Simulation summary

Formula  Case  Method  Remark  Electron affinity [eV]
SbGaSe2S  isolated sheet  HSEsol  doubtful  4.70
WSe2  isolated sheet, two layers, parallel, Se over Se  HSE06@PBE  doubtful: the step to a band edge, which was taken from another method's bands, may not hold here  3.28
GeBi2Te4  sheet, two layers, parallel, Te over Te  DFT-LDA  doubtful  4.37
SnS2  isolated sheet  HSEsol  -  5.05